| Formula | Theory | Energy from the start [eV] |
|---|---|---|
| Si: silicon with 4 C added, structure 4e3e0c | PBEsol | 1.20 |
| HfO2: polar orthorhombic HfO2 with 1 O, 1 Y and 2 H added, and 1 Hf removed, in charge state +1, structure 959893 | r2SCAN meta-GGA | -0.57 |
| AlN: AlN with 3 H added, in charge state +1, structure d13520 | r2SCAN meta-GGA | -1.34 |
| GaN: GaN with 1 F, 1 N and 1 Si added, and 1 Ga removed, structure 91cff5 | PBEsol | -1.03 |
| MgO: MgO with 2 B and 1 C added, and 1 Mg removed, in charge state −2, structure 54451d | PBEsol | -2.86 |
| BN: monolayer hexagonal BN with 2 B and 2 O added, and 1 N removed, structure e3e669 | PBEsol | -0.34 |
| SiO2: α-quartz with 1 B added, and 1 O and 1 Si removed, in charge state −1, structure 1a5f15 | PBEsol | -4.06 |
| SiC: 4H-SiC with 1 C, 1 N and 1 O added, and 2 Si removed, structure 4ee2aa | PBEsol | -0.32 |
| MoS2: monolayer MoS2 with 1 Mo and 2 S removed, structure 7a6ffd | PBEsol | -1.01 |
| WS2: monolayer WS2 with 1 O and 2 H added, and 2 W removed, structure 94adc2 | r2SCAN meta-GGA | -2.07 |
| Al2O3: α-Al2O3 with 1 Mg and 2 H added, and 1 Al removed, in charge state +1, structure 8a6fd6 | PBEsol | -0.54 |